Simulation summary

hexagonal molybdenum phosphide (MoP) in P-6m2, Ag in solid solution, chemical potentials bounded by the elemental phases or spontaneous vacancy formation, competing compounds not considered by r²SCAN (remark: this method missed its lab check; this route is in doubt) -> equilibrium activation energy for diffusion by the Mo vacancy mechanism, relative to its most stable site (Mo-rich limit) 6.50 eV, activation energy for Mo-vacancy-mediated diffusion at equilibrium under P-rich conditions, referenced to the most stable site 4.51 eV